1. FeB-type TiSi (Pnma), (111) top surface, current in that plane and perpendicular to [01-1], single crystal with fully diffuse surfaces: r²SCAN + a Boltzmann size-effect model (remark: not checked against measurements; its bulk resistivity comes from a calculation that missed its lab check) thin-film resistivity at 295 K (5 nm thick) 48.9 μΩ cm, thin-film resistivity at 295 K (10 nm thick) 35.6 μΩ cm, thin-film resistivity at 295 K (20 nm thick) 28.2 μΩ cm
2. 4H-SiC, Niᵢ, 4H polytype, charge +1, spin 1/2, about Cs symmetry, nucleus: Ni with 4 C at 1.90 to 2.07 Å and 6 Si at 2.22 to 2.37 Å, part of the defect and with the most spin: DD-PBE0 on HSE06 geometries (remark: not checked against measurements) quadrupole coupling eQVzz/h of ⁶¹Ni -41.3 MHz
3. amorphous SiO2 with 4.1 OH per nm², bis(ethylcyclopentadienyl)ruthenium adsorbed on a full inhibitor layer of hexamethyldisilazane (bound by SiMe3(NHSiMe3) + H* → SiC3H9* + SiC3H11N; 2.8 per nm²), 1.45 nm² cell, gas at 10 Pa: transition-state theory on optB88-vdW//r²SCAN+rVV10 (remark: not checked against measurements; one patch of a glass that a learned potential made; the slab has a lower form; with estimated vibrations) log10 of the equilibrium fractional coverage by the intact molecule, ignoring reactions (250 °C) -7.4
4. reaction Ir(Cp)* → Ir* + (Cp)* on Al/Ir-terminated IrAl(110): rev-vdW-DF2 (remark: this method puts whole depositions too far uphill) reaction energy (each species adsorbed separately) 1.02 eV
5. gas-phase dissociative ionization e⁻ + BMe2(NSi2H6) → BMe(NSi2H6)⁺ + CH3 + 2 e⁻: CCSD(T)//ωB97X-D3(BJ) (remark: not checked against measurements) thermochemical threshold energy at 0 K 9.79 eV
6. bixbyite In2O3 (Ia-3), vacancy of O next to interstitial H, charge +1, C1 symmetry, atom: the defect's H, with 4 In as neighbours: r2SCAN (remark: the H fills the vacancy) on-site force constant (stiffest axis, with all other atoms held) 4.06 eV/Å², on-site force constant (middle axis, with all other atoms held) 2.17 eV/Å², on-site force constant (softest axis, with all other atoms held) 1.34 eV/Å², harmonic zero-point energy with H less that with D 43 meV
7. SiHCl₂_ads → SiCl₂_ads + H_ads on silicon-terminated NiSi₂(111): RPBE//rev-vdW-DF2 (remark: not checked against measurements) reaction energy (each species adsorbed separately) 0.16 eV
8. the reaction CHCHCHCHCHO* → CHCHCCHCHO* + H* on Ru(0001): RPBE//rev-vdW-DF2 activation barrier from the adsorbed reactant 0.35 eV
9. Cu(111) with adsorbed C₂H₂: optB88-vdW//rev-vdW-DF2 (remark: the same calculation in rev-vdW-DF2 missed its lab check) adsorption energy (negative if bound) -1.34 eV, formation energy (against CH4(g) and H2(g)) 3.09 eV
10. InGaZnO₄ in the amorphous phase, Ga atom (bonded to 4 O; 2.89 Å from the defect) at an O vacancy (charge 0; the missing O was bonded to 3 In and 1 Ga; nearest metals In at 1.9 Å, In at 2.0 Å, In at 2.5 Å, Ga at 2.5 Å and Ga at 2.9 Å): r2SCAN (remark: not checked against measurements; a learned potential made the glass; with the core hole its sign may differ) initial-state Ga 1s binding-energy shift (relative to its element's mean in the defect-free film) 0.55 eV, initial-state Ga 1s binding-energy shift (relative to the same atom without the defect) 0.07 eV
11. MgO (Fm-3m), B on Mg's site next to a vacancy of Mg, in its lowest form at each charge: HSE06 (remark: the supercell may bias an open shell's anisotropy; not checked against measurements) change in formation energy at a hydrostatic volume change of -1.5% (charge 0) 16 meV, change in formation energy at a hydrostatic volume change of +1.5% (charge 0) -30 meV, change in formation energy at -2% biaxial strain in the (001) plane in the most favourable orientation (charge 0) -76 meV, change in formation energy at -1% strain under uniaxial stress along [110] in the most favourable orientation (charge 0) -46 meV, change in formation energy at +1% strain under uniaxial stress along [110] in the most favourable orientation (charge 0) -49 meV
12. amorphous Al₂O₃ surface with an OH density of 7.2 nm⁻², reaction O-H* + Hf(MeCp)2Me(OMe) → O-Hf(MeCp)2(OMe)* + CH4 (Hf(MeCp)2Me(OMe) = methoxo(methyl)bis(methylcyclopentadienyl)hafnium), in-plane cell area 2.22 nm²: ωB97M-V//r²SCAN+rVV10 (remark: r2SCAN+rVV10 missed its lab check on barriers; includes a rearrangement of the surface; one patch of a glass that a learned potential made; the slab has a lower form) activation barrier (from the adsorbed state) 0.82 eV
13. gas-phase reaction HfCl3(NCO) → HfCl3 + NCO: ωB97M-V//PBE0-D3(BJ) (remark: not checked against measurements) bond dissociation enthalpy at 298 K 514.8 kJ/mol, Gibbs energy of reaction at 298 K and 1 bar 466 kJ/mol, Gibbs energy of reaction at 500 K and 1 bar 431 kJ/mol, Gibbs energy of reaction at 700 K and 1 bar 397 kJ/mol
14. beta-Si₃N₄, nearest-neighbor Ge(Si)–V(Si) pair, charge -1, spin 1/2, about C1 symmetry, nucleus: N with 1 N at 1.48 Å, 1 Si at 1.76 Å and 1 Ge at 1.80 Å, part of the defect, 4.04 Å from the atom with the most spin: HSE06 principal ¹⁴N hyperfine value (smallest in size) -0.05 MHz, principal ¹⁴N hyperfine value (middle in size) -0.30 MHz, principal ¹⁴N hyperfine value (largest in size) -0.32 MHz, core-polarization part of the isotropic ¹⁴N hyperfine coupling 0.01 MHz
15. gaseous Ru(PF3)4: PBE0-D3(BJ) energy of the triplet relative to the singlet 36.2 kJ/mol
16. gaseous SbOF3, name: trifluorooxoantimony: ωB97M-V//ωB97X-D3(BJ) O 2p share of the orbital emptied by vertical ionization 89 %, Sb 5p share of the orbital emptied by vertical ionization 5 %, root-mean-square radius of the orbital emptied by vertical ionization 1.1 Å